DFT results

Crystal	Space group	Method	Result
triclinic Tl2CrTi2S6	P-1, no. 2	DFT-r2SCAN	mean Bader atomic volume of thallium 29.0 Å^3; mean Bader atomic volume of chromium 9.6 Å^3; mean Bader atomic volume of titanium 9.2 Å^3; mean Bader atomic volume of sulfur 25.6 Å^3
cubic Na3OCl	Pm-3m, no. 221	r2SCAN+SOC	spin-orbit split-off energy 0.030 eV; hole-band spin splitting 0.00 meV; spin-splitting coefficient α_VB 0.00 eV Å; spin-splitting energy ΔE (CB) 0.00 meV; conduction-band spin-splitting coefficient α 0.00 eV Å